Calculated properties

Q: What does HSE06 give for an O vacancy holding one H (charge 0; as H on metal; the missing O was bonded to 2 In, 1 Ga and 1 Zn; nearest metals Ga at 1.9 Å, In at 2.4 Å, Zn at 2.5 Å, In at 2.6 Å and In at 3.6 Å) in amorphous In-Ga-Zn oxide (In:Ga:Zn = 3:2:1) (remark: not checked against measurements; a learned potential made the glass; it may ionize in a larger cell)?
A: The E(q) − [E(q+1) + E(q−1)]/2 (positive means charge state q is never stable) is 1.20 eV.

Task: estimate the r2SCAN result for an O atom (bonded to 2 Ga and 2 Zn; 3.14 Å from the defect) at an O vacancy holding one H (charge +1; as H on metal; the missing O was bonded to 2 Ga and 1 Zn; nearest metals Ga at 1.8 Å, Zn at 1.9 Å, Ga at 2.6 Å, Ga at 2.7 Å and Ga at 3.7 Å) in amorphous In-Ga-Zn oxide (In:Ga:Zn = 2:1:1) (remark: such values missed their lab check; a learned potential made the glass).
Answer: nuclear quadrupole coupling constant C_Q of ¹⁷O -3.26 MHz and asymmetry η<sub>Q</sub> of the quadrupole coupling tensor 0.69

Q: What does ωB97M-V//ωB97X-D3(BJ) give for the gas-phase ion-pair formation e⁻ + HfCl3(OPh) → HfCl2(OPh)⁺ + Cl⁻ + e⁻ (remark: not checked against measurements)?
A: The thermodynamic threshold energy at 0 K is 8.84 eV.

Q: What does r2SCAN-D4//ωB97X-D3(BJ) give for the gas-phase abstraction Ru(dmbd)(CO)3 + H → Ru(CH3C(CH2)C(CH2)CH2)(CO)3 + H2 (dmbd: 2,3-dimethylbutadiene) (remark: the same calculation in ωB97M-V missed its lab check on activation energies)?
A: The 298 K activation enthalpy for the doublet channel measured from the separated-reactant asymptote is 2.3 kJ/mol.

Task: estimate the r2SCAN-D4//ωB97X-D3(BJ) result for the reaction PtBr<sub>3</sub>(g) + e⁻ → PtBr<sub>2</sub>(g) + Br⁻(g) (remark: not checked against measurements).
Answer: thermodynamic threshold energy at 0 K -1.63 eV

Task: estimate the scalar-relativistic r2SCAN result for an isolated pair of neutral B and Hg atoms (lowest electronic state found, relative to the separate atoms) (remark: not checked against measurements).
Answer: interaction energy at a separation of 1.8 Å 0.493 eV, interaction energy at a separation of 2 Å -0.309 eV and interaction energy at a separation of 2.2 Å -0.526 eV

Q: What does optB88-vdW//rev-vdW-DF2 give for CH<sub>2</sub>CHC(O)CHCHCCH* + O* -> CHCHC(O)CHCHCCH* + OH* on Mo (110) (remark: the same calculation in rev-vdW-DF2 missed its lab check)?
A: The E<sub>act</sub> vs. separately adsorbed reactants is 1.53 eV.

Task: estimate the r2SCAN result for the Σ7 (321)[-111] symmetric tilt grain boundary in bcc Ta.
Answer: minimum Ta-Ta distance 2.64 Å

Q: What does rev-vdW-DF2//r2SCAN+rVV10 give for (tert-butyl)phosphine adsorbed on a-Si<sub>2</sub>N<sub>2</sub>O surface with 1.7 NH<sub>2</sub> nm⁻², 3.4 OH nm⁻² and 3.4 NH nm⁻² (1.18 nm² supercell) (remark: not checked against measurements; one patch of a glass that a learned potential made; the slab has a lower form)?
A: The molecular adsorption energy, E(surface + molecule) − E(surface) − E(molecule) is -0.48 eV.

Q: What does ωB97X-D3(BJ) give for the In(CH<sub>3</sub>)<sub>3</sub> + CH<sub>3</sub>OH → In(CH<sub>3</sub>O)(CH<sub>3</sub>)<sub>2</sub> + CH<sub>4</sub> TS (protolysis, gas phase) (singlet PES)?
A: The length of the breaking In–C bond is 2.42 Å, the breaking-bond In-C MBO is 0.53, the length of the breaking H–O bond is 1.22 Å, the breaking-bond H-O MBO is 0.46, the length of the developing indium–oxygen bond is 2.21 Å and the Mayer bond index for the forming In-O bond is 0.40.

Q: What does CCSD(T)//ωB97X-D3(BJ) give for the dipolar dissociation (DD) channel e⁻ + SiF<sub>2</sub>(NCO) → F⁻ + [SiF(NCO)]⁺ + e⁻ (gas phase) (remark: not checked against measurements)?
A: The thermodynamic threshold energy at 0 K is 11.13 eV.

Task: estimate the r2SCAN result for the (Fe<sub>Ga</sub> + H<sub>i</sub>) complex in wurtzite gallium nitride (charge +1, C3v symmetry, local vibrational mode: the highest of 3, mainly a stretch of N-H).
Answer: mode kinetic energy fraction on the defect H 0.94, fractional contribution to the kinetic energy of the mode from one nitrogen atom located 1.02 Å from the defect hydrogen 0.06 and angle of the mode eigenvector to the crystallographic c axis at the defect's hydrogen atom 0 degrees